Simulation summary

Within rev-vdW-DF2//r2SCAN+rVV10, the reaction HfCp(OMe)3 → Hf(C5H5)(OMe)2* + OMe* (opening one of the surface's Si-Si bonds; HfCp(OMe)3 = (cyclopentadienyl)trimethoxohafnium) on dimerized Si(100)-(2×1) surface saturated with one H atom per dimer atom (surface cell area 1.18 nm²) (remark: not checked against measurements) is found to have an adsorbed-product state energy with respect to the isolated reactants of 1.09 eV.
SiC (P6_3mc) (4H phase, isotropic in-plane tensile strain in (0001), relaxed along the plane normal) was studied in r2SCAN meta-GGA, where its separation of the silicon–carbon neighbours most extended by the load when biaxially strained by 0% equals 1.885 Å, its separation of the silicon–carbon neighbours most extended by the load when biaxially strained by 0.8% equals 1.897 Å, its separation of the silicon–carbon neighbours most extended by the load when biaxially strained by 2% equals 1.915 Å, its separation of the silicon–carbon neighbours most extended by the load when biaxially strained by 4% equals 1.946 Å, its separation of the silicon–carbon neighbours most extended by the load when biaxially strained by 6% equals 1.978 Å and its separation of the silicon–carbon neighbours most extended by the load when biaxially strained by 8% equals 2.010 Å.